{"compound": "diamond cubic silicon", "space_group": "Fd-3m, No. 227", "system": "Ca in an interstitial position, charge +1, spin 1/2, about C3v symmetry, nucleus: Si with 4 Si at 2.35 to 2.36 Å, 4.56 Å from the atom with the most spin, mean of 3 alike", "method": "DFT-HSE06", "remark": "probably depends on the cell's size; the isotropic part lacks core polarization", "²⁹Si isotropic hf coupling (A_xx + A_yy + A_zz)/3 [MHz]": -33.4, "anisotropic ²⁹Si hyperfine constant b (A∥ = a + 2b) [MHz]": 0.16}
{"compound": "4H-silicon carbide", "system": "interstitial C complexed with H in an interstitial position, 4H polytype, charge 0, spin 1/2, about Cs symmetry, nucleus: Si with 4 C at 1.78 to 1.90 Å, 1.78 Å from the atom with the most spin", "method": "DD-PBE0 on HSE06 geometries", "remark": "the isotropic part lacks core polarization", "²⁹Si isotropic hf coupling (A_xx + A_yy + A_zz)/3 [MHz]": 27.4, "anisotropic ²⁹Si hyperfine constant b (A∥ = a + 2b) [MHz]": -1.63}